[HSE] WCaSrBaO₆ (space group F4̄3m), on the lattice of BaSrCaSeO6: mean distance to the nearest neighbour = 2.111 Å, mean distance from the W site to its 6 nearest neighbours = 1.887 Å
[GGA-PBEsol] ScTeSe (space group Cm): density of states within about 0.4 eV of the Fermi level = 0.193 states/eV per atom, highest zone-centre vibration of the computed cell = 277.6 cm⁻¹, energy of mixing from ScSe2 and ScTe2 in the C2/m structure = 26.15 meV/atom
[HSE] SrBaNa₂Sb₂ (space group P4̄m2), on the lattice of Na2BaSrAs2: calculated band gap = 1.83 eV
[r2SCAN+SOC] TiHfB₄ (space group Pmmm): volume = 9.2 Å³ per atom
[AM05] WRh3 (space group P63/mmc) (remark: doubtful): density of states within about 0.2 eV of the Fermi level = 0.734 states/eV per atom
[LDA] oxygen (O) (space group Cmcm): lowest optical phonon at the zone centre (negative if imaginary) = 117.3 cm⁻¹
[r²SCAN] Cu₈RhNi (space group P2/m): lowest optical phonon at the zone centre (negative if imaginary) = 64.77 cm⁻¹
[HSE] Ni₄CdSc (space group F4̄3m), +2% uniaxial strain along [001]: calculated band gap = 0.00 eV
[GGA-PBEsol] Ti₃Ta₂Ge (space group R3̄m), on the lattice of Ta2V3Ge: density of states within about 0.2 eV of the Fermi level = 1.059 states/eV per atom, Drude plasma energy (mean over directions) = 3.442 eV, Drude plasma energy (in the basal plane) = 3.470 eV, Drude plasma energy (along c) = 3.387 eV, resistivity times mean free path, ρλ (mean over directions) = 11.40 10⁻¹⁶ Ω m², resistivity times mean free path, ρλ (in the basal plane) = 10.82 10⁻¹⁶ Ω m²
[GGA-PBEsol] WTaCN (space group Pmm2) (remark: doubtful): phonon-limited resistivity at 300 K = 20.4 μΩ cm
[PET-OMat-S (machine-learned potential)] SnCu₂ (space group Fm3̄m) (remark: without LO-TO splitting): highest zone-center phonon = 185 cm⁻¹
[GGA-PBEsol] Sn₂LaKO₆ (space group Imm2): electron effective mass = 0.41 electron masses
[LDA] Nb₂Ti₂SeS (space group Imma), +3.38% shear strain between [010] and [001]: density of states within about 0.4 eV of the Fermi level = 0.626 states/eV per atom, energy relative to the unstrained cell = 2.417 meV/atom, shear stress = 1.322 GPa
[MS-B86bl] Ba₄SSe₃ (space group R3̄m) (remark: doubtful: it includes the strain energy of another functional's geometry): formation energy = -2.13 eV per atom
[HSE] Cu₂PtLiTi₈ (space group C2/m): density of states within about 0.4 eV of the Fermi level = 0.454 states/eV per atom, highest zone-centre vibration of the computed cell = 472.1 cm⁻¹, energy of mixing from Ti4LiCu and Ti4PtCu in the Cmmm structure = 3.559 meV/atom
[DD-RSH-CAM] AuLi₂NaI₄ (space group I4̄2m), on the lattice of NaLi2AgI4: calculated band gap = 4.76 eV
[GGA-PBEsol] BNbO₄ (space group F4̄3m): Poisson's ratio (Hill average) = 0.379, longitudinal speed of sound in a polycrystal = 8.409 km/s, transverse speed of sound in a polycrystal = 3.711 km/s, elastic Debye temperature = 473.6 K
[GGA-PBEsol] PdSrSb (space group P6̄m2) (remark: without LO-TO splitting): highest zone-center phonon = 197 cm⁻¹
[LDA] K2Mg2AsP (space group P4mm), 1 + 1 superlattice: volume = 24.5 Å³ per atom
[HSE] MoTiCN (space group I4̄m2): calculated band gap = 0.00 eV
[GGA-PBEsol] Ir₃Nb₂Mg (space group P4/mmm) (remark: without LO-TO splitting): highest zone-center phonon = 316 cm⁻¹
[GGA-PBEsol] Ru2AgNi (space group P4mm): formation energy = 0.24 eV per atom
[HSE] Nb₆AgNaO₁₆ (space group C2): calculated band gap = 3.10 eV
[r2SCAN+rVV10] SnAs₂Se₂Te₂ (space group R3m), on the lattice of SnSb2Se2Te2 (remark: without LO-TO splitting): highest zone-center phonon = 179 cm⁻¹
[LC-ωPBE+SOC] Na2CaPbBr6 (space group R3): lowest optical phonon at the zone centre (negative if imaginary) = 46.97 cm⁻¹
[PET-OMAD-S (machine-learned potential)] RuNi₃Nb₈ (space group C2/m), -3% biaxial strain in the (001) plane (remark: without LO-TO splitting): highest zone-center phonon = 267 cm⁻¹
[LDA] Hg₃Pb₃Se₅Te (space group P3m1): calculated band gap = 0.00 eV
[MACE-MPA-0 (machine-learned potential)] Tb₂LaK₃S₆ (space group C2/m): shear modulus (Hill average) = 24.20 GPa, Young's modulus (Hill average) = 59.94 GPa, highest zone-centre vibration of the computed cell = 251.1 cm⁻¹, energy of mixing from KTbS2 and KLaS2 in the R-3m structure = 3.379 meV/atom, Poisson's ratio (Hill average) = 0.238, longitudinal speed of sound in a polycrystal = 4.274 km/s
[LDA] Ni₂CoCr (space group P4/mmm) (remark: doubtful): magnetic moment = 0.30 μB per atom
[MACE-MPA-0+D3(BJ) (machine-learned potential)] Zn₃Hg₂MgS₆ (space group P3m1): elastic constant C44 = 15.68 GPa, Poisson's ratio (Hill average) = 0.362, longitudinal speed of sound in a polycrystal = 4.233 km/s, transverse speed of sound in a polycrystal = 1.967 km/s, elastic Debye temperature = 235.3 K
[r²SCAN] Pt2CuAl (space group P4/mmm): volume = 13.8 Å³ per atom
[GGA-PBEsol] CuNiZrSi₂ (space group I4̄m2), +2.4% uniaxial strain along [100], other dimensions held (remark: without LO-TO splitting): highest zone-center phonon = 495 cm⁻¹